{"compound": "Mo2 Re1 S8 Ta1", "space_group": "P2/m, #10", "system": "4.5 GPa", "method": "r²SCAN+D3(BJ)", "calculated band-gap energy [eV]": 0.00}
{"compound": "Co6 Ge4 Hf1 Si2", "space_group": "P-6m2, #187", "method": "MACE-MPA-0 (machine-learned potential)", "bulk modulus B [GPa]": 183}
{"compound": "L12 ScGa3", "space_group": "Pm-3m, #221", "method": "PBE", "bulk modulus B [GPa]": 73}
{"compound": "Cr3 N4 Nb1", "space_group": "P4/mmm, #123", "method": "MACE-MPA-0 (machine-learned potential)", "elastic constant C44 [GPa]": 24.76, "Poisson's ratio νH in the Hill approximation": 0.357, "longitudinal wave speed cL in a polycrystal [km s⁻¹]": 6.018, "aggregate shear-wave velocity VS [km s⁻¹]": 2.834, "elastic-constant Debye temperature TD [K]": 448.3}
{"compound": "ordered W0.5Mo0.5S2", "space_group": "P-3m1, #164", "system": "(0001) in-plane biaxial strain of -3%, no out-of-plane cell relaxation", "method": "PBE+D3(BJ)", "mean nearest-neighbour distance [Å]": 2.384, "shortest S–X distance (X in the first shell) [Å]": 2.379, "longest S–neighbour distance in the first coordination sphere [Å]": 2.388}
{"compound": "Ag3 Al3 F6 N2", "space_group": "P-4m2, #115", "system": "8 GPa", "method": "PBE", "DOS within ~0.4 eV of EF [states/eV per atom]": 0.174}
{"compound": "Co1 Ni1 Sn2", "space_group": "Pmm2, #25", "method": "PBE", "cell parameter a [Å]": 3.421, "unit-cell parameter b [Å]": 3.703, "lattice constant c [Å]": 5.294, "mass per unit volume [g/cm^3]": 8.791, "mean nearest-neighbour distance [Å]": 2.554, "shortest Co–X distance (X in the first shell) [Å]": 2.555}
{"compound": "ordered W0.5Mo0.5S1.75Se0.25", "space_group": "Pm, #6", "system": "biaxial ε∥ = -1.6%, (001) plane", "method": "r²SCAN+D3(BJ)", "cell parameter a [Å]": 5.428, "unit-cell parameter b [Å]": 3.134, "lattice constant c [Å]": 12.54, "mass per unit volume [g/cm^3]": 6.716, "mean nearest-neighbour distance [Å]": 2.400, "shortest S–X distance (X in the first shell) [Å]": 2.385}
{"compound": "Ag2 H8 Si1 Zn1", "space_group": "P3m1, #156", "method": "r²SCAN+D3(BJ)", "mean atomic volume [A^3/atom]": 13.6}
{"compound": "GeSi11", "space_group": "P3m1", "method": "GFN1-xTB (tight binding)", "remark": "without LO-TO splitting", "maximum zone-center phonon frequency (no LO-TO splitting) [1/cm]": 444}
{"compound": "cementite-type Pd3P", "method": "LDA", "DOS within ~0.4 eV of EF [states/eV per atom]": 0.388}
{"compound": "In3AlSb4", "space_group": "P3m1", "method": "PET-OMAD-S (machine-learned potential)", "shear modulus (VRH average) [GPa]": 20.88, "aggregate Young's modulus Y (VRH) [GPa]": 53.93, "elastic constant C11 [GPa]": 72.12, "elastic constant C12 [GPa]": 32.02, "elastic constant C13 [GPa]": 23.07, "elastic constant C33 [GPa]": 87.34}
{"compound": "Ca1 O4 Zn3", "space_group": "Cm, #8", "method": "HSE06@PBE", "calculated band-gap energy [eV]": 3.07}
{"compound": "Al10 Co1 Mo1", "space_group": "R-3, #148", "system": "biaxial ε∥ = +2.4%, (0001) plane", "method": "PBEsol", "calculated band-gap energy [eV]": 0.00}
{"compound": "Ce1 Cu1 Sn1", "space_group": "P6_3mc, #186", "method": "PBEsol", "E_form [eV per atom]": -0.45}
{"compound": "Si4 Ta1 Ti3", "space_group": "Pmmm, #47", "system": "uniaxial strain ∥ [100]: +1.6%", "method": "SCAN", "DOS within ~0.2 eV of EF [states/eV per atom]": 0.540}